Computed values

formula  space group  functional  DOS within ~0.4 eV of EF [states/eV per atom]
Hf2Al3C4  P63/mmc  r2SCAN+SOC  0.095